Simulation summary

Crystal; Symmetry; Functional; Result
ordered FrBr0.25Cl0.75; Cmmm, orthorhombic; r2SCAN+rVV10; volume 46 Å³/atom
RbCe(SO4)2·H2O; P2_1/c, monoclinic; r2SCAN+U; "shear modulus 18.6 GPa; Young's modulus 47.1 GPa; Poisson ratio 0.27; density 3.55 g/cm³; hydrostatic bulk modulus 29.0 GPa; universal anisotropy index 1.1"
RhFeZr2; P4/mmm, tetragonal; r2SCAN; bulk modulus 150 GPa
Re6RhPt; P-6m2; r2SCAN; "unscreened plasma energy of free electrons 4.92 eV; least unscreened plasma energy over polarisations 4.55 eV; sunlight absorbed by an opaque piece 40 %; daylight through a 10 nm film 16 %; width of hyperbolic range 0.00 eV; mean interband ε2 from 800 to 2500 nm 45"
Bi; Pmmn, orthorhombic; r2SCAN+rVV10; "colour CIELAB (L*) 94; colour CIELAB (a*) -1; colour CIELAB (b*) 0.00; colour CIELAB (C*) 1"
ScCaP; I4/mmm, tetragonal; r2SCAN; "field gradient Vzz (Ca) -2.24 ×10²¹ V/m²; field gradient's asymmetry (Ca) 0.00; quadrupole coupling size (Ca) 2.21 MHz; highest NQR line (Ca) 0.473 MHz; field gradient Vzz (Sc) -3.55 ×10²¹ V/m²; field gradient's asymmetry (Sc) 0.56"
YSc2HfP4; P2/m; r2SCAN; "elastic constant (C44) 92.0 GPa; elastic constant (C55) 91.6 GPa; elastic constant (C66) 76.5 GPa; elastic constant (C15) -22.2 GPa; elastic constant (C25) 22.1 GPa; elastic constant (C35) -1.0 GPa"
BiY6As2S3; C2/m, monoclinic; r2SCAN; "wavelength (dip in reflectance) 710 nm; reflectance (dip in reflectance) 18 %"